Task: estimate the r²SCAN with spin-orbit coupling result for CuThPO (P4/nmm, no. 129).
Answer: E_inv (r2SCAN, negative for inverted bands) -0.25 eV

Task: estimate the r²SCAN+rVV10 result for TlAgCdSe2 (R3m).
Answer: density ρ 7.17 g/cm^3 and atomization energy per atom 2.87 eV atom⁻¹

Task: estimate the G0W0@r²SCAN result for ZnIn2Te4 (zinc indium telluride) (I-42m, no. 121) (start: r²SCAN).
Answer: smallest direct quasiparticle gap from G0W0 on top of r2SCAN 1.68 eV and difference between the direct and fundamental band gaps (G0W0 from r2SCAN) 0.00 eV
As measured, ZnIn2Te4 (phase not stated) has a smallest direct gap of 1.87 eV (300 K, unpolarized reflection).

Q: What does r²SCAN give for MoTe2O7 (P2_1/c, no. 14)?
A: The magnetic moment is 0.00 Bohr magnetons per atom.

Q: What does r²SCAN give for the Pd-Sn compound PdSn2 (Fm-3m, no. 225)?
A: The magnetic moment is 0.00 Bohr magnetons per atom.

Task: estimate the r²SCAN result for the Ag-Au-Pb-Bi compound AgAuPb3Bi (C2, no. 5).
Answer: magnetic moment 0.00 Bohr magnetons per atom

Task: estimate the HSE06 result for AlAg2BS4 (Pc, no. 7).
Answer: theoretical band-gap energy 3.49 eV

Task: estimate the r²SCAN with independent particles and HSE06's gap result for BaSn2Te2S (Pm) (gap: HSE06, wavelength: 589, thickness: 500).
Answer: polarization-dependent absorption edge shift 0.44 eV, absorption coefficient at 589 nm 88.47 per μm, maximum theoretical power conversion efficiency (PCE) of a solar absorber layer 500 nm thick 23.7 % and ion-clamped dielectric constant within the independent-particle approximation (IPA) 18.92

Q: What does HSE06 give for barium indium lead hydride (BaInPbH) (P3m1, no. 156)?
A: The heat of formation is -0.48 eV atom⁻¹.

Q: What does PBEsol, with HSE06's band energies give for rubidium scandium indium oxide (Rb2ScInO4) (Pmma, no. 51)?
A: The electron momentum scattering time is 21 fs, the electron mobility along the highest-mobility axis (full matrix elements) is 120 cm²/(V s), the electron density-of-states effective mass (HSE06) is 0.35 m₀, the magnitude of the Seebeck coefficient at an electron concentration of 10¹⁸ cm⁻³ in that model is 310 μV/K and the weighted electron mobility μ(m*_DOS/me)^(3/2) is 22 cm²/(V s).

Q: What does r²SCAN give for the Y-Cu-Al compound YCu2Al3 (P6/mmm, no. 191)?
A: The heat of formation is -0.48 eV atom⁻¹.

Q: What does PBEsol give for Rh2S (Fm-3m)?
A: The logarithmic average phonon frequency ω_log is 11.3 meV, the London penetration depth λL in the clean limit is 94 nm, the ξ0 (clean limit) is 21 nm, the superconducting gap anisotropy on the Fermi surface is 64 %, the λ⟨ω²⟩ is 325 meV² and the μ₀H_c(0 K) is 127 mT.

Task: estimate the PBE result for CsAsI4 (Cmcm, no. 63).
Answer: heat of formation -0.65 eV atom⁻¹

Q: What does HSE06 give for mercury chloride (Hg3Cl2) (C2/m, no. 12)?
A: The theoretical min. direct gap is 1.53 eV.

Q: What does r²SCAN+rVV10 give for rubidium actinium sulfide (RbAcS2) (R-3m, no. 166)?
A: The heat of formation is -2.18 eV atom⁻¹.

Task: estimate the r²SCAN result for Ba2AgPF2 (P6_3/mmc, no. 194).
Answer: density ρ 5.41 g/cm^3, E_hull (compound itself excluded from the hull) 31 meV atom⁻¹ and atomization energy per atom 4.52 eV atom⁻¹

Task: estimate the r²SCAN+rVV10 result for RbZn4As3 (R-3m).
Answer: magnetic moment 0.00 Bohr magnetons per atom

Task: estimate the PBE, from the optical spectrum result for LiCu2P2 (I4/mmm) (wavelength: 633, thickness: 10).
Answer: ωp,intra 4.71 eV

Q: What does r²SCAN give for barium iridium silicide (BaIr2Si) (P4mm, no. 99)?
A: The V/N is 22.8 A^3/atom.

Task: estimate the r²SCAN result for PbBiO2Br (lead bismuth oxybromide) (P4/mmm, no. 123).
Answer: density ρ 8.47 g/cm^3, E_hull (compound itself excluded from the hull) 18 meV atom⁻¹ and atomization energy per atom 3.75 eV atom⁻¹

Q: What does r²SCAN+rVV10 give for Hg2HfCl6 (C2/m)?
A: The theoretical min. direct gap is 2.72 eV.

Task: estimate the r²SCAN+U result for Li2NiF4 (dilithium nickel tetrafluoride) (Pbam, no. 55).
Answer: density ρ 3.59 g/cm^3 and E_hull (compound itself excluded from the hull) 22 meV atom⁻¹
Measurements on Li2NiF4 (inverse spinel, Fd-3m) find a density of 3.44 g/cm³.

Task: estimate the HSE06 result for strontium titanium oxide (Sr2Ti3O8) (C2/m, no. 12).
Answer: theoretical min. direct gap 4.66 eV

Task: estimate the r²SCAN+rVV10 result for Cs2SrSnBr6 (I4/m).
Answer: highest zone-centre vibrational wavenumber excluding the longitudinal-optical (LO) shift 159 cm⁻¹, Raman shift of the most intense peak 68 cm⁻¹, Raman efficiency of the most intense line above 50 cm⁻¹ 212.0 10⁻⁹ per cm and steradian, total Raman efficiency S_tot for shifts above 50 cm⁻¹ without LO lines 378.6 10⁻⁹ per cm and steradian and Raman peak area ratio A_strongest/A_total for non-LO modes above 50 cm⁻¹ 56 %